DFT results

| Crystal | Space group | Method | Result | measured |
|---|---|---|---|---|
| TiAl3 | P63/mmc | PBEsol | formation energy per atom -0.33 eV/atom | TiAl3 (γ, I4/mmm): formation enthalpy -142.3 kJ/mol |
| Ti2NbSi2 | P4/mbm | WC | mean density of states in a window of roughly ±0.2 eV centred on EF 0.472 states/eV per atom | - |